formula & space group & case & functional & remark & result \\
\hline
AgCo$_{2}$Ti$_{2}$ & No. 127 & constrained to the Hf$_{2}$Co$_{2}$Ag lattice & DFT-PBEsol & - & DOS within ~0.2 eV of E$_{F}$ 1.011 states/eV per atom; shear modulus (VRH average) 33.61 GPa; Young's modulus E in the Hill approximation 87.91 GPa; elastic tensor component C$_{11}$ 118.5 GPa; elastic tensor component C$_{12}$ 73.62 GPa; elastic tensor component C$_{13}$ 57.13 GPa \\
TlAsP2Se6 & P21 & on the lattice of TlAsP2S6 & DFT-HSE06 & - & calculated energy gap 1.28 eV \\
chromium diarsenide & No. 12 & - & DFT-HSE06 & - & calculated energy gap 0.00 eV \\
Hf$_{3}$Si$_{4}$C$_{7}$ & No. 160 & - & DFT-HSE06 & doubtful: it includes the strain energy of another functional's geometry & formation enthalpy -0.12 eV atom⁻¹ \\
Y2Se3 & R-3 & - & DFT-PBEsol & - & volume 28.8 Å³ per atom \\
Sb$_{3}$InTe$_{6}$ & No. 166 & R$\bar{3}$m site ordering, fraction of unlike pairs = 17% & r²SCAN+D3(BJ) & - & calculated density 6.388 g cm⁻³; average nearest-neighbour interatomic distance 3.004 Å; length of lattice vector a 4.278 Å; lattice parameter c 122.6 Å \\
potassium hexachlorocadmate & No. 167 & under biaxial strain of +3% in the (0001) plane, other dimensions fixed & revM06 & - & calculated energy gap 6.79 eV \\
Zn$_{4}$AuHf & No. 191 & uniaxial ε_[0001] = -2.4%, ε$_{⊥}$ = 0 & DFT-HSE06 & - & DOS within ~0.2 eV of E$_{F}$ 0.278 states/eV per atom \\
In6AlPSb6 & Imm2 & - & DFT-HSE06 & doubtful: the gap is so narrow that the bands may be inverted & electron effective mass m* 0.03 m0 \\
In$_{9}$LaCa$_{2}$ & No. 139 & - & optB88-vdW & - & DOS within ~0.4 eV of E$_{F}$ 0.516 states/eV per atom \\
Pd3Cu3Ga2 & Pmmm & - & r²SCAN+SOC & - & DOS within ~0.2 eV of E$_{F}$ 0.267 states/eV per atom \\
CdZnCa$_{2}$Ba$_{2}$ & No. 38 & - & DFT (LDA) & doubtful: it includes the strain energy of another functional's geometry & formation enthalpy -0.16 eV atom⁻¹ \\
In$_{2}$S$_{2}$Se & No. 166 & - & CAM-B3LYP & - & calculated energy gap 3.27 eV \\
C$_{11}$H$_{6}$ClO$_{3}$P & No. 2 & at p = 3 GPa & r²SCAN+D3(BJ) & - & lowest zone-center optical phonon frequency (negative if imaginary) 52.99 cm-1 \\
Au$_{2}$GeSe$_{3}$ & No. 36 & under biaxial strain of +1.5% in the (100) plane, other dimensions fixed & r²SCAN+D3(BJ) & - & directionally averaged hole effective mass (harmonic mean) 0.784 m0; E(ε) − E(0) 2.215 meV atom⁻¹; mean in-plane normal stress in the tension-positive convention 1.008 GPa \\
PtCo$_{2}$Mo & No. 139 & - & DFT (LDA) & - & magnetic moment per atom 0.00 μB per atom \\